{"compound": "hexagonal CoRuSn3Zr3", "space_group": "#190", "method": "r2SCAN", "calculated density [g/cm^3]": 8.368, "mean nearest-neighbour distance [Å]": 2.783, "cell length a [Å]": 7.368, "c-axis lattice parameter [Å]": 6.666, "average bond length from Co to its 9 closest atoms [Å]": 2.786, "average bond length from Ru to its 9 closest atoms [Å]": 2.806}
{"compound": "orthorhombic NbNi2", "space_group": "#63", "method": "PBEsol", "incompressibility [GPa]": 217}
{"compound": "trigonal ordered YPt2In0.5Al0.5(10-10) slab", "space_group": "#164", "system": "7.7 Å thick", "method": "r2SCAN", "surface energy γ [J m-2]": 1.74}
{"compound": "cubic NbNi3Se4", "space_group": "#215", "system": "Pt_Ni defect, substituted fraction x = 1/12", "method": "TM", "remark": "doubtful: the moment doesn't fit the electron count, so bands are partly filled on this k-mesh", "cell spin magnetic moment [μB]": 9.608, "largest atomic spin magnetic moment [μB]": 0.706}
{"compound": "monoclinic Ni5Pt7", "space_group": "#10", "system": "V_Ni^{0} defect (next to 5 Ni and 7 Pt), 24 atoms/cell", "method": "HSE06", "remark": "doubtful: the cells may be in different spin or electronic states, so their differences needn't come from the stated change", "DOS within ~0.4 eV of EF [states/eV per atom]": 0.439, "degree of spin polarisation around EF [%]": -16.41, "cell spin magnetic moment [μB]": 13.68, "largest atomic spin magnetic moment [μB]": 1.413}
{"compound": "monoclinic Al3GaIn2P6", "space_group": "#6", "system": "V_P^{0} defect (next to 3 Al and 1 Ga), 24-atom simulation cell, with respect to the elemental phases", "method": "mBEEF", "remark": "doubtful: it includes the strain energy of another functional's geometry", "defect formation energy [eV]": 4.48}
{"compound": "Ra2CdBi2", "space_group": "Ibam", "system": "neutral Bi vacancy, 30-atom cell, from the pure elements", "method": "PBEsol", "remark": "doubtful: it relaxed to a cell whose proportions differ from the given one's by over 8%", "defect formation energy [eV]": 1.95}
{"compound": "K5Li3O4", "space_group": "P-43m", "method": "r2SCAN", "remark": "doubtful: the cell and its end members may not have kept one structure", "mixing energy relative to Li2O and K2O in the Fm-3m structure [meV/atom]": 337.9}
{"compound": "Hf2Nb2TiC5", "space_group": "R3m", "system": "neutral Hf vacancy (site 1 of 2), 40-atom cell", "method": "HSE06", "DOS within ~0.4 eV of EF [states/eV per atom]": 0.190}
{"compound": "orthorhombic Cu2S3Si", "space_group": "#36", "method": "PBEsol", "volume per atom [Å3/atom]": 17.1}
{"compound": "trigonal NTaV", "space_group": "#156", "system": "Bi_Ta defect, substituted fraction x = 1/9", "method": "PBEsol+DMFT", "largest paramagnetic-state d-shell local moment at long times [μB]": 0.288, "max. instantaneous d moment [μB]": 1.840}
{"compound": "orthorhombic OSr2Te", "space_group": "#63", "method": "HSE06", "theoretical band gap Eg [eV]": 2.29}
{"compound": "tetragonal CoFe6NiPt2", "space_group": "#99", "method": "LDA", "DOS within ~0.4 eV of EF [states/eV per atom]": 1.082, "degree of spin polarisation around EF [%]": -29.81, "largest atomic spin magnetic moment [μB]": 2.791}
{"compound": "tetragonal IrLa2O5", "space_group": "#82", "system": "S_O defect (next to 1 Ir), substituted fraction x = 1/20", "method": "r2SCAN", "cell length a [Å]": 9.199, "c-axis lattice parameter [Å]": 5.810, "mean distance between the dopant and the closest atom [Å]": 1.715, "change in average atomic volume [%]": 3.056}
{"compound": "orthorhombic ordered CuIn0.5Al0.5O2", "space_group": "#51", "system": "Cu_In^{0} defect, 32-atom simulation cell, with respect to the elemental phases", "method": "SevenNet-l3i5 (machine-learned potential)", "defect formation energy [eV]": 2.25}
{"compound": "rhombohedral HfSe2", "space_group": "#166", "system": "nanosheet, 4L", "method": "HSE06+D3", "cleaving energy [J m-2]": 0.23}
{"compound": "Y8Sn5Bi", "space_group": "I-4", "system": "neutral Y vacancy (site 1 of 2), 28-atom cell, from the pure elements", "method": "LDA", "remark": "doubtful: it includes the strain energy of another functional's geometry", "defect formation energy [eV]": 2.55}
{"compound": "YZr2N3", "space_group": "I4/mmm", "system": "(001) surface, 7.0 Å film", "method": "r2SCAN+D3(BJ)", "surface energy γ [J m-2]": 2.08}
{"compound": "NaCa3RuO6", "space_group": "R-3c", "method": "r2SCAN", "remark": "not the ground state", "cell length a [Å]": 9.209, "c-axis lattice parameter [Å]": 11.13}
{"compound": "monoclinic C3Ge8Si5", "space_group": "#8", "method": "LDA", "DOS within ~0.4 eV of EF [states/eV per atom]": 0.119}
{"compound": "cubic CuGaLaMg", "space_group": "#216", "system": "Pb_Mg defect, substituted fraction x = 1/8", "method": "GAM", "remark": "doubtful: it includes the strain energy of another functional's geometry", "energy of substitution [eV]": 0.28}
{"compound": "tetragonal AgPdSn4", "space_group": "#123", "method": "r2SCAN+SOC", "remark": "doubtful: it includes the strain energy of another functional's geometry", "formation energy [eV atom⁻¹]": -0.10}
{"compound": "rhombohedral FeLiO6Ti2", "space_group": "#146", "system": "Li_Ti^{0} defect (6-fold site), 40 atoms/cell", "method": "HSE06", "remark": "not the ground state", "theoretical electronic gap between occupied and empty levels [eV]": 0.000, "cell spin magnetic moment [μB]": 17, "largest atomic spin magnetic moment [μB]": 4.069}
{"compound": "tetragonal Sb3Sc2Y(100) slab", "space_group": "#139", "system": "4.2 Å thick", "method": "LDA", "remark": "doubtful: it includes the strain energy of another functional's geometry", "surface energy γ [J m-2]": 1.09}